First-principles data

Task: estimate the DFT (r2SCAN) result for rhombohedral InGa₅BAs₇ in R3m (uniaxial strain ε = +3% along [0001]).
Answer: average lateral strain -0.526 %

Q: What does DFT (r2SCAN) give for R-Nb2O5 in C2/m (+2% uniaxial strain along [010])?
A: The average lateral strain is -0.551 %.